{"compound": "ZrCl₃ (zirconium trichloride)", "space_group": "C2/m", "method": "r²SCAN+rVV10 shifted to the HSE06 gap", "calculated absorption onset relative to the band gap [eV]": 0.19, "threshold energy for direct absorption of 10 per micrometer [eV]": 3.36, "direct optical absorption coefficient α at λ = 589 nm [per μm]": 3.3, "ideal solar cell efficiency for a 0.5 μm thick absorber with direct absorption only [%]": 20.5}
{"compound": "Sr₃Mn₂O₇", "space_group": "I4/mmm", "method": "r²SCAN+U shifted to the HSE06 gap", "calculated absorption onset relative to the band gap [eV]": 0.25, "threshold energy for direct absorption of 10 per micrometer [eV]": 2.69, "direct optical absorption coefficient α at λ = 589 nm [per μm]": 0.00, "ideal solar cell efficiency for a 0.5 μm thick absorber with direct absorption only [%]": 12.1}
{"compound": "Cs₃VBr₇", "space_group": "P4/mbm", "method": "r²SCAN+U+rVV10 shifted to the HSE06 gap", "calculated absorption onset relative to the band gap [eV]": 0.32, "threshold energy for direct absorption of 10 per micrometer [eV]": 2.04, "direct optical absorption coefficient α at λ = 589 nm [per μm]": 13, "ideal solar cell efficiency for a 0.5 μm thick absorber with direct absorption only [%]": 24.5}
{"compound": "PbEu(OH)2Br2", "space_group": "Cm", "method": "r²SCAN shifted to the HSE06 gap", "calculated absorption onset relative to the band gap [eV]": 0.07, "threshold energy for direct absorption of 10 per micrometer [eV]": 1.90, "direct optical absorption coefficient α at λ = 589 nm [per μm]": 9.6, "ideal solar cell efficiency for a 0.5 μm thick absorber with direct absorption only [%]": 25.5}
{"compound": "Ac2NiRhO6", "space_group": "P21/c", "method": "r²SCAN+U shifted to the HSE06 gap", "calculated absorption onset relative to the band gap [eV]": 0.11, "threshold energy for direct absorption of 10 per micrometer [eV]": 1.73, "direct optical absorption coefficient α at λ = 589 nm [per μm]": 21, "ideal solar cell efficiency for a 0.5 μm thick absorber with direct absorption only [%]": 25.0}
{"compound": "CuUI₆", "space_group": "C2", "method": "r²SCAN+rVV10 shifted to the HSE06 gap", "calculated absorption onset relative to the band gap [eV]": 0.01, "threshold energy for direct absorption of 10 per micrometer [eV]": 1.42, "direct optical absorption coefficient α at λ = 589 nm [per μm]": 12, "ideal solar cell efficiency for a 0.5 μm thick absorber with direct absorption only [%]": 31.7}
{"compound": "Ag₂CdSiTe₃Se", "space_group": "Cm", "method": "r²SCAN+rVV10 shifted to the HSE06 gap", "calculated absorption onset relative to the band gap [eV]": 0.13, "threshold energy for direct absorption of 10 per micrometer [eV]": 2.22, "direct optical absorption coefficient α at λ = 589 nm [per μm]": 9.1, "ideal solar cell efficiency for a 0.5 μm thick absorber with direct absorption only [%]": 29.0}
{"compound": "TlCrPuO6", "space_group": "P-31c", "method": "r²SCAN shifted to the HSE06 gap", "calculated absorption onset relative to the band gap [eV]": 0.08, "threshold energy for direct absorption of 10 per micrometer [eV]": 1.96, "direct optical absorption coefficient α at λ = 589 nm [per μm]": 22, "ideal solar cell efficiency for a 0.5 μm thick absorber with direct absorption only [%]": 25.5}
{"compound": "BaLuCuTe₂Se", "space_group": "Cmcm", "method": "r²SCAN+rVV10 shifted to the HSE06 gap", "calculated absorption onset relative to the band gap [eV]": 0.70, "threshold energy for direct absorption of 10 per micrometer [eV]": 3.14, "direct optical absorption coefficient α at λ = 589 nm [per μm]": 1.1, "ideal solar cell efficiency for a 0.5 μm thick absorber with direct absorption only [%]": 14.1}
{"compound": "K2AgVCl6", "space_group": "C2/m", "method": "r²SCAN+U+rVV10 shifted to the HSE06 gap", "calculated absorption onset relative to the band gap [eV]": 0.03, "threshold energy for direct absorption of 10 per micrometer [eV]": 2.79, "direct optical absorption coefficient α at λ = 589 nm [per μm]": 0.00, "ideal solar cell efficiency for a 0.5 μm thick absorber with direct absorption only [%]": 6.3}
{"compound": "RbScTe₂", "space_group": "P6₃/mmc", "method": "r²SCAN+rVV10 shifted to the HSE06 gap", "calculated absorption onset relative to the band gap [eV]": 0.67, "threshold energy for direct absorption of 10 per micrometer [eV]": 2.34, "direct optical absorption coefficient α at λ = 589 nm [per μm]": 0.00, "ideal solar cell efficiency for a 0.5 μm thick absorber with direct absorption only [%]": 10.9}
{"compound": "chalcopyrite cadmium germanium phosphide", "space_group": "I4̄2d", "method": "r²SCAN shifted to the HSE06 gap", "calculated absorption onset relative to the band gap [eV]": 0.20, "threshold energy for direct absorption of 10 per micrometer [eV]": 2.55, "direct optical absorption coefficient α at λ = 589 nm [per μm]": 3.0, "ideal solar cell efficiency for a 0.5 μm thick absorber with direct absorption only [%]": 23.9}